compound; space group; case; method; remark; result
LiZrIrPb; F-43m; -; DD-PBE0; -; calculated bandgap 1.63 eV
Ti2Pd2Au2InAl; P-4m2; -; DFT-PBEsol; -; "N(E) within ~0.2 eV of EF 0.578 states/eV per atom; G_Hill 34.56 GPa; Young's modulus E in the Hill approximation 96.62 GPa; stiffness matrix element C11 228.9 GPa; stiffness matrix element C12 87.85 GPa; stiffness matrix element C13 153.0 GPa"
InGaSTe; Pm; -; DFT-PBEsol; -; "cell length a 4.803 angstrom; b 4.053 angstrom; c lattice constant 10.60 angstrom; density ρ 5.541 g/cm^3; avg. NN distance rNN 2.534 angstrom; β angle of the conventional unit cell 91.53 degrees"
SrMgZnAgSi₂; Cm; -; DFT-r2SCAN; -; N(E) within ~0.4 eV of EF 0.313 states/eV per atom
Ba₂SrZr₃O₉; P6₃/mmc; -; N12-SX; -; calculated bandgap 4.89 eV
MgSrAu₂Zn₂; P-3m1; -; PET-OMat-S (machine-learned potential); -; bulk elastic modulus 55 GPa
PdAg₂; P-3m1; -; DFT-HSE06; doubtful; average electron speed at the Fermi level 10.85 10⁵ m/s
BaSr₂Mg; P4mm; at the lattice parameters of BaSr₂Zn; DFT-r2SCAN; -; "phonon resistivity ρph perpendicular to c at T = 300 K 53.58 μΩ cm; e-ph resistivity at 300 K (I ∥ c) 63.62 μΩ cm; electron-phonon mass enhancement parameter λ 0.360; mean free path of electrons at 300 K 5.314 nm"
Rb₂Ra₂O₃; C2/m; -; DFT-PBEsol; -; bulk elastic modulus 27 GPa
Na2Ga2O2SSe; Pm; -2% biaxial strain in the (001) plane; DFT-r2SCAN; -; "E(ε) − E(0) 4.835 meV/atom; ⟨σ∥⟩ (tension positive) -2.063 GPa"
RbAgSb₂S₄; C2; at the lattice parameters of RbKSb₂S₄; DFT-r2SCAN; doubtful: a control may not isolate what it is meant to, or may not be quite as described; "avg. NN distance rNN 2.573 angstrom; ⟨d⟩ from the Ag site to its 6 NNs 3.267 angstrom"
double perovskite Ba₂YSbO₆; -; -; DFT-HSE06; -; calculated bandgap 5.68 eV
MgCd₃S₂Se₂; R3m; -; DFT-PBEsol; doubtful; static εr 9.6
Ba₃Sc₂WO₉; P-3m1; -; DFT-PBEsol; -; elastic Debye temperature θD 501.6 K
Na₄BrF₃; Pm-3m; -; TPSSh; -; calculated bandgap 6.52 eV
IrPdSi₂; Pmn2₁; -; DFT-r2SCAN; -; "cell length a 3.506 angstrom; b 5.443 angstrom; c lattice constant 6.063 angstrom; density ρ 10.19 g/cm^3; avg. NN distance rNN 2.393 angstrom"